Compound  Symmetry  Case  Theory  Remark  Result
1T-NbSe₂  P-3m1  Sc replacing Nb, 11.1% Sc doping  r²SCAN+D3(BJ)  -  mean density of states in a window of roughly ±0.4 eV centred on E_F 0.501 states/eV per atom
MoVS3Te  P3m1  Sb substituting for Mo (3-fold site), 1 in 6  rVV10  -  mean density of states in a window of roughly ±0.4 eV centred on E_F 0.460 states/eV per atom; spin polarisation in the vicinity of the Fermi level -21.60 %; net magnetic moment of the simulation cell (spin only) 4.521 μB; largest single-site spin moment (m_max) 0.757 μB
Mg₃Ru₃Ga₂B  P31m  -  DFT-HSE06  -  mean density of states in a window of roughly ±0.4 eV centred on E_F 0.308 states/eV per atom
VPt₂Se₄Te₂  C2/m  Bi replacing Te, 1-in-6 replacement  vdW-DF2  -  mean density of states in a window of roughly ±0.4 eV centred on E_F 0.474 states/eV per atom; spin polarisation in the vicinity of the Fermi level 40.94 %; net magnetic moment of the simulation cell (spin only) 3.82 μB; largest single-site spin moment (m_max) 1.508 μB
HfCoNiSi3  R3m  Pt substituting for Ni, 1 in 4  r²SCAN+rVV10  doubtful: the average over energy may be far from the value at the Fermi level itself, and can even change the other way  mean density of states in a window of roughly ±0.4 eV centred on E_F 0.313 states/eV per atom
CoAg₂Cu  P3m1  Pd replacing Cu (next to 3 Ag and 9 Cu), 16.7% Pd doping  DFT-r2SCAN  -  mean density of states in a window of roughly ±0.4 eV centred on E_F 0.496 states/eV per atom; spin polarisation in the vicinity of the Fermi level -44.87 %; net magnetic moment of the simulation cell (spin only) 11.43 μB; largest single-site spin moment (m_max) 2.058 μB
Y₄SiAsS₂  P2/m  Ge replacing Si, 1-in-4 replacement  r²SCAN+rVV10  doubtful  mean density of states in a window of roughly ±0.4 eV centred on E_F 0.212 states/eV per atom
Co₂ZnGe  P4/mmm  -  BEEF-vdW  -  mean density of states in a window of roughly ±0.4 eV centred on E_F 0.604 states/eV per atom
LaIr₂PdAl₄  R-3m  Ga replacing Al (13-fold site), 1-in-16 replacement  DFT-PBEsol  -  mean density of states in a window of roughly ±0.4 eV centred on E_F 0.403 states/eV per atom
CaRuFeSi₂  I-4m2  neutral vacant Ru site, 25-atom supercell  HISS  doubtful: the cells may be in different spin or electronic states, so their differences needn't come from the stated change  mean density of states in a window of roughly ±0.4 eV centred on E_F 0.263 states/eV per atom
Ti6FeGe2  P-62m  neutral Fe-on-Ge antisite, 27-atom cell  DFT-r2SCAN  doubtful: the cell isn't fully relaxed  mean density of states in a window of roughly ±0.4 eV centred on E_F 1.026 states/eV per atom; spin polarisation in the vicinity of the Fermi level 2.18 %; net magnetic moment of the simulation cell (spin only) 3.31 μB; largest single-site spin moment (m_max) 2.814 μB
TaNi  P4/nmm  -  vdW-DF2  -  mean density of states in a window of roughly ±0.4 eV centred on E_F 0.614 states/eV per atom
Ni2HfGe2  I4/mmm  Cu substituting for Ni, 10% Cu  DFT-HSE06  -  mean density of states in a window of roughly ±0.4 eV centred on E_F 0.346 states/eV per atom
CaGe₂  P-3m1  -  vdW-DF3-opt1  -  mean density of states in a window of roughly ±0.4 eV centred on E_F 0.222 states/eV per atom
TiNbS₄  P2/m  -  DFT (LDA)  -  mean density of states in a window of roughly ±0.4 eV centred on E_F 0.442 states/eV per atom; E_mix (ref. TiS₂ and NbS₂, both P-3m1) -0.819 meV per atom
TiSn₂S₆  P-31m  -  rev-vdW-DF2  -  mean density of states in a window of roughly ±0.4 eV centred on E_F 0.275 states/eV per atom; largest normal-mode wavenumber at the simulation cell's Brillouin-zone center 323.8 1/cm
La₄Ga₂Al  R-3m  Tl replacing Ga, 1-in-8 replacement  DFT-r2SCAN  -  mean density of states in a window of roughly ±0.4 eV centred on E_F 0.883 states/eV per atom
LuMn₄Al₈  C2/m  -  DFT-PBEsol  -  mean density of states in a window of roughly ±0.4 eV centred on E_F 0.666 states/eV per atom
Ti₄PdS₈  C2/m  neutral vacant S site (site 2 of 3), 26-atom supercell  BEEF-vdW  -  mean density of states in a window of roughly ±0.4 eV centred on E_F 0.507 states/eV per atom
CaZn  P6₃/mmc  Mg replacing Zn (site 2 of 2), 1-in-16 replacement  AM05  -  mean density of states in a window of roughly ±0.4 eV centred on E_F 0.785 states/eV per atom
ScAg₃Al₂  P6₃/mmc  neutral Al-on-Sc antisite defect, 36-atom supercell  DFT-r2SCAN  -  mean density of states in a window of roughly ±0.4 eV centred on E_F 0.404 states/eV per atom
TiRh₄Zn₂Ge  P4/mmm  neutral Ti-on-Rh antisite defect, 32-atom supercell  DFT-HSE06  -  mean density of states in a window of roughly ±0.4 eV centred on E_F 0.298 states/eV per atom
MgYCu  C2/m  -  DFT-PBEsol  -  mean density of states in a window of roughly ±0.4 eV centred on E_F 0.735 states/eV per atom
Hf₄NiSi  P4/mcc  -  optB88-vdW  -  mean density of states in a window of roughly ±0.4 eV centred on E_F 0.965 states/eV per atom
Ca₂MnNi₄As₃  P-4m2  -  DFT-PBEsol  not the ground state  mean density of states in a window of roughly ±0.4 eV centred on E_F 0.667 states/eV per atom; spin polarisation in the vicinity of the Fermi level 3.06 %; largest single-site spin moment (m_max) 3.307 μB
Mg₂ScTi₃S₈  R-3m  -  mBEEF  doubtful: the average over energy may be far from the value at the Fermi level itself, and can even change the other way  mean density of states in a window of roughly ±0.4 eV centred on E_F 0.645 states/eV per atom
NpH2  Fm-3m  Ti substituting for Np, 1 in 8  DFT (LDA)  not the ground state  mean density of states in a window of roughly ±0.4 eV centred on E_F 1.478 states/eV per atom; spin polarisation in the vicinity of the Fermi level 76.69 %; net magnetic moment of the simulation cell (spin only) 26.18 μB; largest single-site spin moment (m_max) 2.777 μB
FeBiO4  Cmmm  neutral Bi vacancy, 24-atom cell  DFT-PBEsol  -  mean density of states in a window of roughly ±0.4 eV centred on E_F 0.491 states/eV per atom; spin polarisation in the vicinity of the Fermi level -13.10 %; net magnetic moment of the simulation cell (spin only) 9.972 μB; largest single-site spin moment (m_max) 1.993 μB
Ti₂Nb₈Ge₃Si₃  P1  -  DFT-r2SCAN  -  mean density of states in a window of roughly ±0.4 eV centred on E_F 0.621 states/eV per atom
BaNiSn  P213  -  DFT-r2SCAN  -  mean density of states in a window of roughly ±0.4 eV centred on E_F 0.411 states/eV per atom
CsPd₂F₅  C2/m  neutral interstitial He, 32-atom supercell  DFT-r2SCAN  doubtful: the cells may differ in a second way, such as a distortion that only some of them made, so their differences needn't come from the stated change  mean density of states in a window of roughly ±0.4 eV centred on E_F 0.260 states/eV per atom
NbRh₃  Pm-3m  Si replacing Rh, 8.33% Si doping  WC  -  mean density of states in a window of roughly ±0.4 eV centred on E_F 0.475 states/eV per atom